Calculated properties

* Cr_ad on free-standing ML phosphorene: hybrid DFT (HSE06) (remark: the same atoms are lower as another defect; not checked against measurements) binding energy of the free neutral atom to the sheet (positive if bound) 1.25 eV